r2SCAN run on MgS3Zr in No. 148 finished: formation energy from the elements = -1.71 eV atom⁻¹
r2SCAN run on BC3N in No. 160 finished: net magnetic moment μ = 0.00 μ_B/atom
r2SCAN+U run on Fe2O5Te in No. 14 finished: net magnetic moment μ = 0.00 μ_B/atom
r2SCAN run on CoGe7 in No. 166 finished: atomic volume = 19.5 A^3/atom
r2SCAN run on FeTiW2 in No. 225, (111) surface finished: surface formation energy = 2.66 J m⁻²
r2SCAN run on Al4CuGeMn4 in No. 83 finished: site magnetic moment (max.) = 3.15 Bohr magnetons, μ_0M_s = 0.00 T, absolute spin polarisation at the Fermi level = 0.00 %, energy gain of the FM state over the most stable alternative spin configuration = -36 meV per magnetic atom
r2SCAN+rVV10 run on Pt2Se6SnV in No. 2 (remark: the magnetic order is undecided) finished: net magnetic moment μ = 0.20 μ_B/atom
r2SCAN run on corundum-type In2S3 finished: net magnetic moment μ = 0.00 μ_B/atom